LiSn (I213) was studied in anisotropic Eliashberg theory in r²SCAN, where its Tc within anisotropic Migdal-Eliashberg theory at the r2SCAN level equals 2.5 K.
Within anisotropic Eliashberg theory in r²SCAN, Ti₃B₄ (Immm) is found to have a Tc within anisotropic Migdal-Eliashberg theory at the r2SCAN level of 0.0 K.
YNb₇Zn₂ (P4/mmm) was studied in anisotropic Eliashberg theory in r²SCAN, where its Tc within anisotropic Migdal-Eliashberg theory at the r2SCAN level equals 16.1 K.
ThPb₃ (Pm3̄m) was studied in anisotropic Eliashberg theory in r²SCAN, where its Tc within anisotropic Migdal-Eliashberg theory at the r2SCAN level equals 3.9 K. Experiment gives it a superconducting temperature of 5.5 K (L1_2).